Simulation summary

formula	space group	system	theory	remark	result
Ta2W3	Fmmm, orthorhombic	(010) face, d_slab = 9.1 Å	DFT-PBEsol	-	computed energy gap 0.00 eV
ZrSiO4	I-4m2	(100) surface, 7.4 Å film	RPBE	doubtful: it includes the strain energy of another functional's geometry	surface formation energy 0.40 J/m^2
ZrSnS2Se2	Pm	sheet, 1 layer	MACE-MPA-0+D3(BJ) (machine-learned potential)	-	heat of formation -0.84 eV/atom
TaWMo	I4mm, tetragonal	Zr on the Ta site (ZrTa), 1 of 9 replaced	DFT-r2SCAN	-	substitution energy 0.64 eV
ScGaAl2O6	R3	Ge substituting for Ga, 1 in 4	DFT-PBE	-	total spin magnetic moment of the cell 0.999 μ_B; maximum site-projected spin moment 0.329 μ_B
Sr2PbTiO6	I4/m	-	DFT-PBEsol	-	unit-cell parameter a 5.652 Å; c 8.218 Å; density 6.659 g cm⁻³; mean nearest-neighbor separation 2.096 Å; mean separation ⟨d⟩ between strontium and its 8 closest neighbors 2.698 Å
Sn5C3	P-43m, cubic	-	DFT-PBE	-	unit-cell parameter a 5.511 Å
InBr3	C2/m	sheet, 1 layer	LAK	doubtful	directionally averaged hole effective mass (harmonic mean) 0.963 m_0
C49 ZrSi2	-	(001) face, d_slab = 7.4 Å	DFT-PBE	-	DOS within ~0.2 eV of EF 0.404 states/eV per atom
Hg2AsI	R3m, rhombohedral	(11-20) face, d_slab = 9.0 Å	DFT-PBEsol	-	surface formation energy 0.10 J/m^2
Sr2HfSnO6	I4/m	(100) surface, 11.4 Å film	revPBE	-	valence band maximum below the vacuum level 5.61 eV
Cd3HgZn2Te6	P1, triclinic	-	DFT-PBEsol	-	density 6.213 g cm⁻³; mean nearest-neighbor separation 2.689 Å; unit-cell parameter a 7.757 Å; lattice parameter b 7.765 Å; c 7.781 Å; mean separation ⟨d⟩ between cadmium and its 4 closest neighbors 2.805 Å
Al10InGaN12	C2/m, monoclinic	-	SevenNet-l3i5 (machine-learned potential)	-	cell volume per atom 8.9 Å3/atom
VTaC2	P4/mmm, tetragonal	(110) face, d_slab = 4.4 Å	DFT-PBE	-	DOS within ~0.2 eV of EF 0.496 states/eV per atom
ordered MoS1.5Se0.5	Pmn2_1, orthorhombic	Fe on the Mo site (FeMo) (next to 6 S), x_Fe = 12.5%	DFT (LDA)	-	total spin magnetic moment of the cell 2.002 μ_B; maximum site-projected spin moment 1.931 μ_B
KLaFeTaO6	P4mm	-	DFT-PBEsol	not the ground state	DOS within ~0.4 eV of EF 0.303 states/eV per atom; spin polarization P close to the Fermi level -46.42 %; maximum site-projected spin moment 2.651 μ_B
oP10-FeB4	-	(010) face, d_slab = 10.5 Å	DFT-PBE	doubtful: it includes the strain energy of another functional's geometry	surface formation energy 3.44 J/m^2
Ga3PAs2	P3m1, trigonal	(11-20) face, d_slab = 5.9 Å	DFT (LDA)	-	surface formation energy 0.91 J/m^2
Zn	-	(0001)-oriented film, thickness ~7 Å, Ag replacing the outermost Zn atoms	DFT-PBEsol	-	DOS within ~0.2 eV of EF 0.305 states/eV per atom
BaFe2PbO6	P4/mmm, tetragonal	F on the O site (FO) (6-fold site), x_F = 8.33%	DFT (LDA)	-	DOS within ~0.4 eV of EF 0.306 states/eV per atom; spin polarization P close to the Fermi level -23.17 %; total spin magnetic moment of the cell 13.4 μ_B; maximum site-projected spin moment 2.745 μ_B
LuFeAlO4	Cm	-	AM05	-	maximum site-projected spin moment 3.251 μ_B
AlCu	P-6m2, hexagonal	-	DFT (LDA)	-	DOS within ~0.2 eV of EF 0.237 states/eV per atom
ordered In3Te3.75Se0.25	R3m, rhombohedral	-	rVV10	-	DOS within ~0.4 eV of EF 0.321 states/eV per atom
GeSi2N4	P2_1/m, monoclinic	(010) face, d_slab = 4.4 Å	DFT-PBE	doubtful: it includes the strain energy of another functional's geometry	surface formation energy 2.50 J/m^2
CsCl-type RuSi	Pm-3m	(110) surface, 8.2 Å film	DFT-PBEsol	-	work function φ 5.04 eV
InAlO3	R3c, rhombohedral	(11-20) face, d_slab = 10.4 Å	HSE06@PBE	-	valence band maximum below the vacuum level 7.88 eV
ScZnInO4	R3m	(11-20) surface, 8.5 Å film	DFT-HSE06	-	computed energy gap 3.44 eV
Sn5Si3	P-43m	-	DFT-r2SCAN	doubtful: it includes the strain energy of another functional's geometry	heat of formation 0.15 eV/atom
cubic BAs	F-43m	S substituting for As, 1 in 16	DFT-PBEsol	-	unit-cell parameter a 4.756 Å; average distance from the impurity site to the 4 nearest atoms 1.996 Å; relative change in mean atomic volume -1.143 %
InAl2P3	Imm2	neutral P vacancy (next to 2 Al and 2 In), 30-atom cell	DFT-PBEsol	-	maximum site-projected spin moment 0.049 μ_B
YSc2In2N5	Imm2, orthorhombic	(010) face, d_slab = 4.6 Å	DFT (LDA)	-	valence band maximum below the vacuum level 4.22 eV
ordered GaTe0.25Se0.75	P3m1, trigonal	Br on the Se site (BrSe) (site 2 of 3), 1 of 12 replaced	PET-OMAD-S+D3(BJ) (machine-learned potential)	-	substitution energy 0.45 eV